r2SCAN predicts that Tb2Ni2In (P4/mbm, No. 127) has a reflectance (450 nm) of 54 %, a reflectance (550 nm) of 55 %, a reflectance (633 nm) of 58 % and a reflectance (650 nm) of 58 %.